According to hybrid DFT (HSE06), a substitutional C impurity at the O site in HfO₂ (space group Pca2₁, #29) (most stable geometry for each charge state) (remark: the supercell may bias an open shell's anisotropy; not checked against measurements) has a (+1/-1) charge transition level above the VBM at -1.5% hydrostatic volume change of 3.088 eV, a (+1/-1) charge transition level above the VBM at -1% strain under uniaxial stress along [100] of 3.026 eV and a (+1/-1) charge transition level above the VBM at +1% strain under uniaxial stress along [100] of 3.122 eV. According to hybrid DFT (HSE06), the C interstitial in zinc-blende Si₀.₅Ge₀.₅ (ordered alloy, ground-state structure in each charge state) (remark: not checked against measurements) has a (0/-1) charge transition level above the VBM at -1.5% hydrostatic volume change of 0.835 eV, a (0/-1) charge transition level above the VBM at +1.5% hydrostatic volume change of 0.849 eV, an Ev-referenced 0/-1 charge-state transition energy at -2% biaxial strain in the (001) plane, most favourable orientation of 0.694 eV, an Ev-referenced 0/-1 charge-state transition energy at +2% biaxial strain in the (001) plane, most favourable orientation of 0.709 eV, a (0/-1) charge transition level above the VBM at -1% strain under uniaxial stress along [110], most favorable defect orientation of 0.762 eV and a (0/-1) charge transition level above the VBM at +1% strain under uniaxial stress along [110], most favorable defect orientation of 0.802 eV. According to hybrid DFT (HSE06), a substitutional As dopant neighboring a substitutional As dopant in c-Si (most stable geometry for each charge state) (remark: the pair may not be bound) has a (+2/+1) charge transition level above the VBM at -1.5% hydrostatic volume change of 0.545 eV, a (+2/+1) charge transition level above the VBM at +1.5% hydrostatic volume change of 0.534 eV, an Ev-referenced +2/+1 charge-state transition energy at -2% biaxial strain in the (001) plane, most favourable orientation of 0.431 eV, an Ev-referenced +2/+1 charge-state transition energy at +2% biaxial strain in the (001) plane, most favourable orientation of 0.342 eV, a (+2/+1) charge transition level above the VBM at -1% strain under uniaxial stress along [110], most favorable defect orientation of 0.438 eV and a (+2/+1) charge transition level above the VBM at +1% strain under uniaxial stress along [110], most favorable defect orientation of 0.462 eV. At the hybrid DFT (HSE06) level, a substitutional Si impurity at the Hf site neighboring an O interstitial in ordered Hf₀.₅Zr₀.₅O₂ (space group Pc, #7) (ordered alloy, ground-state structure in each charge state) (remark: not checked against measurements) shows a (+2/0) charge transition level above the VBM at -1.5% hydrostatic volume change of 1.204 eV, a (+2/0) charge transition level above the VBM at +1.5% hydrostatic volume change of 1.305 eV, a CTL (+2/0) referenced to the valence band edge, -2% in-plane biaxial strain on (001) of 1.283 eV, a CTL (+2/0) referenced to the valence band edge, +2% in-plane biaxial strain on (001) of 1.244 eV, a (+2/0) charge transition level above the VBM at -1% strain under uniaxial stress along [100] of 1.222 eV and a (+2/0) charge transition level above the VBM at +1% strain under uniaxial stress along [100] of 1.281 eV. At the hybrid DFT (HSE06) level, a substitutional Ga impurity at the Al site in sapphire (Al₂O₃) (most stable geometry for each charge state) (remark: the supercell may bias an open shell's anisotropy; not checked against measurements) shows a (+1/0) charge transition level above the VBM at -1.5% hydrostatic volume change of 0.127 eV, a (+1/0) charge transition level above the VBM at +1.5% hydrostatic volume change of 0.203 eV, a CTL (+1/0) referenced to the valence band edge, -2% in-plane biaxial strain on (001) of 0.006 eV, a CTL (+1/0) referenced to the valence band edge, +2% in-plane biaxial strain on (001) of 0.132 eV, a (+1/0) charge transition level above the VBM at -1% strain under uniaxial stress along [100], most favorable defect orientation of 0.138 eV and a (+1/0) charge transition level above the VBM at +1% strain under uniaxial stress along [100], most favorable defect orientation of 0.165 eV. At the hybrid DFT (HSE06) level, a substitutional N impurity at the O site neighboring a substitutional Sn impurity at the Ga site in InGaZnO₄ (space group P2/m, #10) (cations ordered, energetically most favourable configuration at each charge) (remark: the supercell may bias an open shell's anisotropy; its two charges lie on unlike sites or axes; not checked against measurements) shows a (+1/0) charge transition level above the VBM at -1.5% hydrostatic volume change of 1.304 eV, a (+1/0) charge transition level above the VBM at +1.5% hydrostatic volume change of 1.381 eV, a CTL (+1/0) referenced to the valence band edge, -2% in-plane biaxial strain on (001) of 1.447 eV, a CTL (+1/0) referenced to the valence band edge, +2% in-plane biaxial strain on (001) of 1.253 eV, a (+1/0) charge transition level above the VBM at -1% strain under uniaxial stress along [100] of 1.346 eV and a (+1/0) charge transition level above the VBM at +1% strain under uniaxial stress along [100] of 1.340 eV. At the hybrid DFT (HSE06) level, a substitutional Bi impurity at the Ga site in beta-Ga₂O₃ (most stable geometry for each charge state) (remark: the supercell may bias an open shell's anisotropy; not checked against measurements) shows a (+1/0) charge transition level above the VBM at -1.5% hydrostatic volume change of 2.136 eV, a (+1/0) charge transition level above the VBM at +1.5% hydrostatic volume change of 2.022 eV, a CTL (+1/0) referenced to the valence band edge, -2% in-plane biaxial strain on (001) of 2.216 eV, a CTL (+1/0) referenced to the valence band edge, +2% in-plane biaxial strain on (001) of 1.834 eV, a (+1/0) charge transition level above the VBM at -1% strain under uniaxial stress along [100] of 2.099 eV and a (+1/0) charge transition level above the VBM at +1% strain under uniaxial stress along [100] of 2.056 eV. At the hybrid DFT (HSE06) level, interstitial Ti in 4H-SiC (space group P63mc) (in its lowest form at each charge) (remark: the spin is unsure; not checked against measurements) shows a (+1/0) charge transition level above the VBM at -1.5% hydrostatic volume change of 2.714 eV, a (+1/0) charge transition level above the VBM at +1.5% hydrostatic volume change of 2.700 eV, a CTL (+1/0) referenced to the valence band edge, -2% in-plane biaxial strain on (001) of 2.726 eV, a CTL (+1/0) referenced to the valence band edge, +2% in-plane biaxial strain on (001) of 2.487 eV, a (+1/0) charge transition level above the VBM at -1% strain under uniaxial stress along [100], most favorable defect orientation of 2.614 eV and a (+1/0) charge transition level above the VBM at +1% strain under uniaxial stress along [100], most favorable defect orientation of 2.589 eV. According to hybrid DFT (HSE06), a vacant S site neighboring the H interstitial in zinc-blende ZnS (most stable geometry for each charge state) (remark: not checked against measurements) has a (+1/-1) charge transition level above the VBM at -1.5% hydrostatic volume change of 2.551 eV, a (+1/-1) charge transition level above the VBM at +1.5% hydrostatic volume change of 2.647 eV, an Ev-referenced +1/-1 charge-state transition energy at -2% biaxial strain in the (001) plane, most favourable orientation of 2.422 eV, an Ev-referenced +1/-1 charge-state transition energy at +2% biaxial strain in the (001) plane, most favourable orientation of 2.533 eV, a (+1/-1) charge transition level above the VBM at -1% strain under uniaxial stress along [110], most favorable defect orientation of 2.545 eV and a (+1/-1) charge transition level above the VBM at +1% strain under uniaxial stress along [110], most favorable defect orientation of 2.584 eV. At the hybrid DFT (HSE06) level, a substitutional In dopant in diamond (C) (most stable geometry for each charge state) shows a (0/-1) charge transition level above the VBM at -1.5% hydrostatic volume change of 1.654 eV, a (0/-1) charge transition level above the VBM at +1.5% hydrostatic volume change of 1.623 eV, an Ev-referenced 0/-1 charge-state transition energy at -2% biaxial strain in the (001) plane, most favourable orientation of 1.609 eV, an Ev-referenced 0/-1 charge-state transition energy at +2% biaxial strain in the (001) plane, most favourable orientation of 1.438 eV, a (0/-1) charge transition level above the VBM at -1% strain under uniaxial stress along [110], most favorable defect orientation of 1.653 eV and a (0/-1) charge transition level above the VBM at +1% strain under uniaxial stress along [110], most favorable defect orientation of 1.605 eV. At the hybrid DFT (HSE06) level, a substitutional Zn impurity at the Mg site in periclase (MgO) (most stable geometry for each charge state) (remark: the supercell may bias an open shell's anisotropy; not checked against measurements) shows a (+1/0) charge transition level above the VBM at -1.5% hydrostatic volume change of 0.076 eV, a (+1/0) charge transition level above the VBM at +1.5% hydrostatic volume change of 0.082 eV, an Ev-referenced +1/0 charge-state transition energy at -2% biaxial strain in the (001) plane, most favourable orientation of 0.090 eV, an Ev-referenced +1/0 charge-state transition energy at +2% biaxial strain in the (001) plane, most favourable orientation of 0.087 eV, a (+1/0) charge transition level above the VBM at -1% strain under uniaxial stress along [110], most favorable defect orientation of 0.060 eV and a (+1/0) charge transition level above the VBM at +1% strain under uniaxial stress along [110], most favorable defect orientation of 0.043 eV. At the hybrid DFT (HSE06) level, a substitutional Os impurity at the Al site in wurtzite AlN (space group P6₃mc, #186) (most stable geometry for each charge state) (remark: not checked against measurements) shows a (0/-1) charge transition level above the VBM at -1.5% hydrostatic volume change of 3.873 eV, a (0/-1) charge transition level above the VBM at +1.5% hydrostatic volume change of 3.808 eV, a CTL (0/-1) referenced to the valence band edge, -2% in-plane biaxial strain on (001) of 4.113 eV, a CTL (0/-1) referenced to the valence band edge, +2% in-plane biaxial strain on (001) of 3.525 eV, a (0/-1) charge transition level above the VBM at -1% strain under uniaxial stress along [100], most favorable defect orientation of 3.933 eV and a (0/-1) charge transition level above the VBM at +1% strain under uniaxial stress along [100], most favorable defect orientation of 3.804 eV. According to hybrid DFT (HSE06), the H interstitial neighboring an O interstitial in alpha-quartz SiO₂ (space group P3₂21, #154) (most stable geometry for each charge state) (remark: the supercell may bias an open shell's anisotropy; not checked against measurements) has a (0/-1) charge transition level above the VBM at -1.5% hydrostatic volume change of 2.772 eV, a (0/-1) charge transition level above the VBM at +1.5% hydrostatic volume change of 2.772 eV, a CTL (0/-1) referenced to the valence band edge, -2% in-plane biaxial strain on (001) of 2.726 eV, a CTL (0/-1) referenced to the valence band edge, +2% in-plane biaxial strain on (001) of 2.834 eV, a (0/-1) charge transition level above the VBM at -1% strain under uniaxial stress along [100], most favorable defect orientation of 2.738 eV and a (0/-1) charge transition level above the VBM at +1% strain under uniaxial stress along [100], most favorable defect orientation of 2.763 eV. At the hybrid DFT (HSE06) level, a substitutional Au impurity at the Si site in beta-Si₃N₄ (most stable geometry for each charge state) (remark: the spin is unsure; the supercell may bias an open shell's anisotropy; not checked against measurements) shows a (-1/-2) charge transition level above the VBM at -1.5% hydrostatic volume change of 2.506 eV, a (-1/-2) charge transition level above the VBM at +1.5% hydrostatic volume change of 2.312 eV, a CTL (-1/-2) referenced to the valence band edge, -2% in-plane biaxial strain on (001) of 2.579 eV, a CTL (-1/-2) referenced to the valence band edge, +2% in-plane biaxial strain on (001) of 2.259 eV, a (-1/-2) charge transition level above the VBM at -1% strain under uniaxial stress along [100], most favorable defect orientation of 2.408 eV and a (-1/-2) charge transition level above the VBM at +1% strain under uniaxial stress along [100], most favorable defect orientation of 2.390 eV. According to hybrid DFT (HSE06), a vacant O site neighboring a vacant Sc site in cubic Sc₂O₃ (most stable geometry for each charge state) (remark: the supercell may bias an open shell's anisotropy; not checked against measurements) has a (-2/-3) charge transition level above the VBM at -1.5% hydrostatic volume change of 5.465 eV, a (-2/-3) charge transition level above the VBM at +1.5% hydrostatic volume change of 5.386 eV, an Ev-referenced -2/-3 charge-state transition energy at -2% biaxial strain in the (001) plane, most favourable orientation of 5.433 eV, an Ev-referenced -2/-3 charge-state transition energy at +2% biaxial strain in the (001) plane, most favourable orientation of 5.301 eV, a (-2/-3) charge transition level above the VBM at -1% strain under uniaxial stress along [110], most favorable defect orientation of 5.422 eV and a (-2/-3) charge transition level above the VBM at +1% strain under uniaxial stress along [110], most favorable defect orientation of 5.386 eV. According to hybrid DFT (HSE06), a substitutional Hf impurity at the Y site in cubic Y₂O₃ (space group Ia3̄, #206) (most stable geometry for each charge state) (remark: the supercell may bias an open shell's anisotropy; its two charges lie on unlike sites or axes; not checked against measurements) has a (0/-1) charge transition level above the VBM at -1.5% hydrostatic volume change of 5.544 eV, a (0/-1) charge transition level above the VBM at +1.5% hydrostatic volume change of 5.416 eV, an Ev-referenced 0/-1 charge-state transition energy at -2% biaxial strain in the (001) plane, most favourable orientation of 5.533 eV, an Ev-referenced 0/-1 charge-state transition energy at +2% biaxial strain in the (001) plane, most favourable orientation of 5.311 eV, a (0/-1) charge transition level above the VBM at -1% strain under uniaxial stress along [110], most favorable defect orientation of 5.476 eV and a (0/-1) charge transition level above the VBM at +1% strain under uniaxial stress along [110], most favorable defect orientation of 5.440 eV. At the hybrid DFT (HSE06) level, a vacancy of P in zinc-blende InP (space group F-43m) (in its lowest form at each charge) shows a (+3/+1) charge transition level above the VBM at -1.5% hydrostatic volume change of 0.138 eV, a (+3/+1) charge transition level above the VBM at +1.5% hydrostatic volume change of 0.374 eV, an Ev-referenced +3/+1 charge-state transition energy at -2% biaxial strain in the (001) plane, most favourable orientation of 0.009 eV, an Ev-referenced +3/+1 charge-state transition energy at +2% biaxial strain in the (001) plane, most favourable orientation of 0.263 eV, a (+3/+1) charge transition level above the VBM at -1% strain under uniaxial stress along [110], most favorable defect orientation of 0.146 eV and a (+3/+1) charge transition level above the VBM at +1% strain under uniaxial stress along [110], most favorable defect orientation of 0.253 eV. According to hybrid DFT (HSE06), a substitutional B impurity at the Ga site neighboring a N interstitial in wurtzite GaN (space group P6₃mc, #186) (most stable geometry for each charge state) (remark: not checked against measurements) has a (+1/0) charge transition level above the VBM at -1.5% hydrostatic volume change of 1.413 eV, a (+1/0) charge transition level above the VBM at +1.5% hydrostatic volume change of 1.463 eV, a CTL (+1/0) referenced to the valence band edge, -2% in-plane biaxial strain on (001) of 1.328 eV, a CTL (+1/0) referenced to the valence band edge, +2% in-plane biaxial strain on (001) of 1.366 eV, a (+1/0) charge transition level above the VBM at -1% strain under uniaxial stress along [100], most favorable defect orientation of 1.369 eV and a (+1/0) charge transition level above the VBM at +1% strain under uniaxial stress along [100], most favorable defect orientation of 1.405 eV. According to hybrid DFT (HSE06), C on O's site in hexagonal La2O3 (space group P-3m1) (in its lowest form at each charge) (remark: the supercell may bias an open shell's anisotropy; not checked against measurements) has a (-1/-2) charge transition level above the VBM at -1.5% hydrostatic volume change of 3.679 eV, a (-1/-2) charge transition level above the VBM at +1.5% hydrostatic volume change of 3.600 eV, a CTL (-1/-2) referenced to the valence band edge, -2% in-plane biaxial strain on (001) of 3.644 eV, a CTL (-1/-2) referenced to the valence band edge, +2% in-plane biaxial strain on (001) of 3.513 eV, a (-1/-2) charge transition level above the VBM at -1% strain under uniaxial stress along [100], most favorable defect orientation of 3.616 eV and a (-1/-2) charge transition level above the VBM at +1% strain under uniaxial stress along [100], most favorable defect orientation of 3.627 eV. According to hybrid DFT (HSE06), a vacant B site neighboring the H interstitial in c-BN (most stable geometry for each charge state) (remark: not checked against measurements) has a (-1/-2) charge transition level above the VBM at -1.5% hydrostatic volume change of 2.573 eV, a (-1/-2) charge transition level above the VBM at +1.5% hydrostatic volume change of 2.528 eV, an Ev-referenced -1/-2 charge-state transition energy at +2% biaxial strain in the (001) plane, most favourable orientation of 2.384 eV, a (-1/-2) charge transition level above the VBM at -1% strain under uniaxial stress along [110], most favorable defect orientation of 2.516 eV and a (-1/-2) charge transition level above the VBM at +1% strain under uniaxial stress along [110], most favorable defect orientation of 2.512 eV. At the hybrid DFT (HSE06) level, a substitutional N impurity at the As site neighboring the H interstitial in cubic GaAs (most stable geometry for each charge state) shows a (+1/0) charge transition level above the VBM at -1.5% hydrostatic volume change of 0.993 eV, a (+1/0) charge transition level above the VBM at +1.5% hydrostatic volume change of 1.024 eV, an Ev-referenced +1/0 charge-state transition energy at -2% biaxial strain in the (001) plane, most favourable orientation of 0.904 eV, an Ev-referenced +1/0 charge-state transition energy at +2% biaxial strain in the (001) plane, most favourable orientation of 0.895 eV, a (+1/0) charge transition level above the VBM at -1% strain under uniaxial stress along [110], most favorable defect orientation of 0.935 eV and a (+1/0) charge transition level above the VBM at +1% strain under uniaxial stress along [110], most favorable defect orientation of 0.974 eV. According to hybrid DFT (HSE06), a substitutional C impurity at the O site neighboring a substitutional C impurity at the O site in bixbyite In₂O₃ (most stable geometry for each charge state) (remark: not checked against measurements) has a (+4/+2) charge transition level above the VBM at -1.5% hydrostatic volume change of 1.445 eV, a (+4/+2) charge transition level above the VBM at +1.5% hydrostatic volume change of 1.632 eV, an Ev-referenced +4/+2 charge-state transition energy at -2% biaxial strain in the (001) plane, most favourable orientation of 1.285 eV, an Ev-referenced +4/+2 charge-state transition energy at +2% biaxial strain in the (001) plane, most favourable orientation of 1.575 eV, a (+4/+2) charge transition level above the VBM at -1% strain under uniaxial stress along [110], most favorable defect orientation of 1.485 eV and a (+4/+2) charge transition level above the VBM at +1% strain under uniaxial stress along [110], most favorable defect orientation of 1.556 eV.